{"compound": "7 at.% F-doped silica glass (SiOF) modeled as Si36F8O68", "system": "one NH3 molecule, at the limiting aperture of a single model cell, centered 2.37 Å from the closest atom of the undeformed glass, with a nearest contact of 1.89 Å from diffusant H to network F", "method": "transition-state theory on r²SCAN+rVV10", "remark": "not checked against measurements; the glass is a bond-switching model; uncertain by an order of magnitude or more; a real film may be far more permeable", "log10 of the permeability in mol/(m s Pa) (that cell's, dilute gas, 200 °C)": -15.5, "log10 of the permeability in mol/(m s Pa) (that cell's, dilute gas, 400 °C)": -15.3, "log10 of the permeability in mol/(m s Pa) (that cell's, dilute gas, 900 °C)": -14.9}
{"compound": "two-atom system of uncharged Na and Au in free space", "system": "state: lowest found, energy reference: free atoms", "method": "scalar-relativistic ωB97M-V", "remark": "not checked against measurements", "interaction energy (0.25 Å apart) [eV]": 8281.4, "interaction energy (0.3 Å apart) [eV]": 5301.8, "interaction energy (0.35 Å apart) [eV]": 3566.8, "interaction energy (0.4 Å apart) [eV]": 2496.0, "interaction energy (0.45 Å apart) [eV]": 1790.1, "interaction energy (0.5 Å apart) [eV]": 1303.9}
{"compound": "hydroxylated (0001) surface of α-Al2O3 with a bridging OH density of 15.3 nm⁻²", "system": "reaction O-H* + Hf(NEtMe)4 → O-Hf(NEtMe)3* + HNEtMe (first ligand exchange), in-plane supercell area 1.37 nm²", "method": "RPBE//r²SCAN+rVV10", "remark": "not checked against measurements; other bonds change too", "reaction energy (from the separated reactants to the separated products) [eV]": 0.23}
{"compound": "LiNbO3-type LiTaO3", "system": "Na_Ta center", "method": "r²SCAN with HSE06 band edges", "remark": "such peaks were too low in GaN", "emission peak if radiative (electron capture at charge -1) [eV]": 1.43}
{"compound": "Ga DB backed by three N atoms near the interface of SiO2 with the polar faces of GaN", "system": "0.7 Å into the GaN from interface 1, the Ga face, (0001), of GaN against SiO2, total charge 0, reaction: Ga-H + H′2 → Ga-H′ + HH′", "method": "HSE", "remark": "one path at one site in one model; an end point may not be fully relaxed; the path dips below its end; not checked against measurements", "energy of the final state relative to the neutral passivated site alone and H2 in the gas [eV]": 0.14}
{"compound": "electron-induced dipolar dissociation of gaseous CH2FBr into H⁻ and CHFBr⁺", "method": "r²SCAN-D4//ωB97X-D3(BJ)", "remark": "not checked against measurements", "thermochemical threshold energy at 0 K [eV]": 11.70}
{"compound": "bare Rh(111) slab", "system": "surface Rh atom (bonded to 9 Rh, and to Cl of the adsorbate; 0.1 Å above the adsorbate-free surface's top heavy atom) beside intact adsorbed ZrCl4, coverage 1.01 × 10¹⁴ cm⁻²", "method": "r²SCAN on r²SCAN+rVV10 geometries", "Bader charge of Rh (ground state) [e]": 0.07, "Bader charge of Rh (with the core hole, counting its charge) [e]": -0.05}
{"compound": "Si2N2O (amorphous)", "system": "one Ar atom, one cell's permeation bottleneck, inside a 6 Si/2 N/4 O ring, center 1.97 Å from the nearest original glass atom position, tightest contact 2.38 Å from Ar to N", "method": "rev-vdW-DF2 on r²SCAN+rVV10 geometries", "remark": "not checked against measurements; a learned potential made the glass", "barrier to permeation (highest point of the easiest path through the glass, relative to the free gas) [eV]": 3.74, "barrier to diffusion (highest point of the easiest path through the glass, relative to the lowest site) [eV]": 4.01}